Simulation summary

* aluminum tantalate(100) surface (space group C2/m, #12), 11.6 Å slab: HSE06@PBE ionization potential 8.83 eV